Calculations on a phosphorus-on-silicon substitution in 3C-carborundum [F-43m, #216] (charge +1, no free-carrier scattering, 1e20 defects/cm³) with HSE06 (partly with r²SCAN force constants) + T-matrix and Boltzmann transport (remark: the same calculation in r2SCAN missed its lab check on dopants that give free carriers; the defect's scattering is probably a little low) yield a κL (300 K, defect IFC perturbation only) of 505 W/m·K.
Calculations on an In atom (bonded to 6 O at 2.09 to 2.36 Å) in amorphous In-Ga-Zn oxide (In:Ga:Zn = 2:3:1) (defect-free, quenched sample 2) with LAK on r²SCAN geometries (remark: such values missed their lab check, which had only other elements; a learned potential made the glass) yield a ¹¹⁵In nuclear quadrupole coupling constant (C_Q) of 126 MHz.